Simulation summary

- Imm2 Cu2SnTe3(010) on P63mc InN(11-20): r2SCAN+rVV10 shortest interatomic distance across the interface 1.90 Å, interface dipole (ID) -0.0644 eV
- MgI2 on arsenene: r2SCAN+rVV10 binding energy Eb 9.77 meV/Å², vertical distance between the layers 3.82 Å, interfacial dipole shift -0.134 eV
- Ge (100) [Fd-3m]/PbClF (001) [P4/nmm] stack: r2SCAN+rVV10 with HSE06 band edges ΔEv (Ge relative to PbClF) 2.90 eV, ΔEc (Ge relative to PbClF) -0.719 eV
- CdTe (110) [F-43m] on Ag2BaGeS4 (001) [I-42m]: r2SCAN+rVV10 ideal work of separation 0.405 J/m2, shortest interatomic distance across the interface 2.65 Å, interface dipole (ID) 0.103 eV